First-principles data

compound, system, theory, remark, result
reaction Ru(dmpd)2* → Ru(dmpd)* + dmpd* on Ru(0001) precovered with 7.5 O per nm², "1.59 nm² cell, dmpd: 2,4-dimethylpentadienyl", r2SCAN+rVV10//rev-vdW-DF2, "the same calculation in rev-vdW-DF2 missed its lab check on clean surfaces' barriers; the barrier may be far too high, as the path may not begin at the reactant's lowest pose; any barrier to entering the layer is left out; DFT didn't follow the whole path; the saddle is mainly another motion than the bond's breaking", energy of the transition state relative to the gas-phase reactant -0.76 eV
"conversion of adsorbed 1,3-cyclohexadiene into cyclo[CH2CHCHCHCHCH]* and H* on Ir(111) precovered with 2.9 PF3/nm²", "1.03 nm² cell, chd: 1,3-cyclohexadiene", RPBE//rev-vdW-DF2, any barrier to entering the layer is left out, energy of the transition state relative to the gas-phase reactant 0.57 eV
decomposition of surface-bound HCHO to surface-bound HCO and H on Mo(110) with 4.5 coadsorbed N(CH3)2 per nm², simulation cell of 1.12 nm² in the surface plane, r2SCAN+rVV10//rev-vdW-DF2, "the same calculation in rev-vdW-DF2 missed its lab check on clean surfaces' barriers; the layer rearranges into a higher form than its reference, and a lower one may exist; any barrier to entering the layer is left out", energy of the transition state relative to the gas-phase reactant -1.60 eV
reaction RuCl2(CO)3* → RuCl(CO)3* + Cl* on Ru/Si-terminated CsCl-type RuSi(110) with 3.1 N(CH3)2 per nm² preadsorbed, simulation cell of 0.97 nm² in the surface plane, optB88-vdW//rev-vdW-DF2, "the same calculation in rev-vdW-DF2 missed its lab check on clean surfaces' barriers; the barrier may be too high, as the path starts above the reactants' lowest state; the surface itself rearranges", "energy of the transition state relative to the gas-phase reactant -2.11 eV; energy of the transition state less that on the clean surface, both relative to the gas 0.71 eV"
splitting of surface-bound Si2H6 into adsorbed SiH3SiH2 and one hydrogen adatom on the silicon-terminated (112) face of tetragonal MoSi2 precovered with 6.5 bromine atoms per square nanometer, simulation cell of 1.24 nm² in the surface plane, RPBE//rev-vdW-DF2, the layer has a lower arrangement that the search missed; the surface itself rearranges, energy of the transition state relative to the gas-phase reactant 2.12 eV
the reaction NiCp(NO)* → Ni(cyclo[CCHCHCHCH])(NO)* + H* on Ni/Si-terminated NiSi(111) precovered with 5.2 CH3 per nm², 1.16 nm² cell, rev-vdW-DF2, "this method missed its lab check on clean surfaces' barriers; the barrier may be too high, as the path starts above the reactants' lowest state; the layer rearranges into a higher form than its reference, and a lower one may exist", "energy of the transition state relative to the gas-phase reactant 1.02 eV; energy of the transition state less that on the clean surface, both relative to the gas 2.13 eV"
the reaction Al(C2H5)2(EtCp)* → Al(C2H5)2* + (EtCp)* on Al-terminated NiAl(100), -, rev-vdW-DF2, this method missed its lab check, energy of the transition state relative to the gas-phase reactant -2.28 eV
(CH3)2NNH2* → CH3N(CH2)NH2* + H* on Rh(111) precovered with 6.0 Cl/nm², simulation cell of 1.01 nm² in the surface plane, RPBE//rev-vdW-DF2, any barrier to entering the layer is left out, energy of the transition state relative to the gas-phase reactant 0.84 eV
formation of AlI2* and I* from AlI3* on the Al/Co-terminated CoAl(110) slab with PF3 preadsorbed at a surface density of 3.3 nm⁻², simulation cell of 0.91 nm² in the surface plane, rev-vdW-DF2, "this method missed its lab check on clean surfaces' barriers; the layer rearranges into a higher form than its reference, and a lower one may exist", "energy of the transition state relative to the gas-phase reactant -1.94 eV; energy of the transition state less that on the clean surface, both relative to the gas 1.49 eV"
SiH3F(ads) → SiH2F(ads) + H(ads) on CoSi2(110) with mixed Co/Si termination, -, r2SCAN+rVV10//rev-vdW-DF2, the same calculation in rev-vdW-DF2 missed its lab check; it probably has a faster way to split; a reactant or product has no intact minimum, energy of the transition state relative to the gas-phase reactant 0.06 eV
"elimination of one CH3CH(CH2)CH3 ligand from surface-bound Al(CH3CH(CH2)CH3)2(ethylcyclopentadienyl), leaving Al(CH3CH(CH2)CH3)(ethylcyclopentadienyl)* and CH3CH(CH2)CH3* on the Al/Ru-terminated (110) face of RuAl", -, r2SCAN+rVV10//rev-vdW-DF2, the same calculation in rev-vdW-DF2 missed its lab check; the slab's lower magnetic state isn't used, energy of the transition state relative to the gas-phase reactant -3.61 eV
reaction SiH3N(CH3)2* → N(CH3)2* + SiH3* on Si-terminated C54-TiSi2(111) precovered with 10.3 Cl per nm², simulation cell of 1.36 nm² in the surface plane, optB88-vdW//rev-vdW-DF2, "the same calculation in rev-vdW-DF2 missed its lab check on clean surfaces' barriers; the layer has a lower arrangement that the search missed; the barrier may be too high, as the path starts above the reactants' lowest state; the surface itself rearranges; counts from the reactant's rearranged layer; the top may be too high, as its layer is in a higher form than the reactant's; may include a further rebuilding of the surface; DFT didn't follow the whole path", energy of the transition state relative to the gas-phase reactant 2.06 eV
the reaction Cu(dmap)2* → Cu(dmap)* + dmap* on Al-terminated θ-CuAl2(001) precovered with 2.7 CH3CH(CH2)CH3 per nm², "1.83 nm² cell, dmap: 1-dimethylamino-2-propoxide", optB88-vdW//rev-vdW-DF2, "the same calculation in rev-vdW-DF2 missed its lab check on clean surfaces' barriers; the surface itself rearranges; the layer rearranges into a higher form than its reference, and a lower one may exist; the search may have missed a lower arrangement of the layer; any barrier to entering the layer is left out", energy of the transition state relative to the gas-phase reactant -4.53 eV
elementary step AlH(CH3)2* → AlH(CH3)* + CH3* over the Al termination of Al3Ta(110) in the presence of preadsorbed tantalum (17.9 atoms/nm²), simulation cell of 1.4 nm² in the surface plane, RPBE//rev-vdW-DF2, "the barrier may be too high, as the path starts above the reactants' lowest state; further bonds break past the saddle", "energy of the transition state relative to the gas-phase reactant -2.35 eV; energy of the transition state less that on the clean surface, both relative to the gas -1.83 eV"